{"compound": "amorphous Si23.6Ta7.6Mg6.9O39.6N22.3", "method": "HSE06", "remark": "a learned potential made the glass", "calculated gap with tail states [eV]": 3.444}
{"compound": "amorphous Ta14.2Si11Ti3.1Y3.1O68.5", "method": "r2SCAN", "remark": "a learned potential made the glass", "calculated gap with tail states [eV]": 3.413}
{"compound": "amorphous Si₀.₈₂Al₀.₁₁Ti₀.₀₇O₁.₉₄", "method": "HSE06", "remark": "a learned potential made the glass", "calculated gap with tail states [eV]": 4.641}
{"compound": "amorphous Si2N2O", "method": "HSE06", "remark": "a learned potential made the glass", "calculated gap with tail states [eV]": 4.68}
{"compound": "amorphous La25.2Si13.6O53.9N7.3", "method": "HSE06", "remark": "a learned potential made the glass", "calculated gap with tail states [eV]": 4.619}
{"compound": "amorphous Al25.3Ta8.7Si2.2O63.9", "method": "HSE06", "remark": "a learned potential made the glass", "calculated gap with tail states [eV]": 5.084}
{"compound": "amorphous Si30.8Y3O66.2", "method": "HSE06", "remark": "a learned potential made the glass", "calculated gap with tail states [eV]": 6.129}
{"compound": "amorphous Si26.1Al5.6La3.1O65.2", "method": "HSE06", "remark": "a learned potential made the glass", "calculated gap with tail states [eV]": 5.797}
{"compound": "amorphous In2O3", "method": "r2SCAN", "remark": "a learned potential made the glass", "calculated gap with tail states [eV]": 1.12}
{"compound": "hydrogenated amorphous silicon, with 10% H", "method": "HSE06", "remark": "a learned potential made the glass", "calculated gap with tail states [eV]": 1.47}
{"compound": "amorphous Si22.7Al10.5Mg2.9O64", "method": "r2SCAN", "remark": "a learned potential made the glass", "calculated gap with tail states [eV]": 4.673}
{"compound": "amorphous Al25.2Si15.4O41N18.4", "method": "HSE06", "remark": "a learned potential made the glass", "calculated gap with tail states [eV]": 4.131}
{"compound": "amorphous Si18.4Y15.7La4.2O51.1N10.5", "method": "HSE06", "remark": "a learned potential made the glass", "calculated gap with tail states [eV]": 4.550}
{"compound": "amorphous Si20.5Ta11O68.5", "method": "HSE06", "remark": "a learned potential made the glass", "calculated gap with tail states [eV]": 5.296}
{"compound": "amorphous Si26.7Al8O65.3", "method": "HSE06", "remark": "a learned potential made the glass", "calculated gap with tail states [eV]": 6.043}
{"compound": "amorphous Si47Al46Ti7 oxynitride with 11% N", "method": "r2SCAN", "remark": "a learned potential made the glass", "calculated gap with tail states [eV]": 2.329}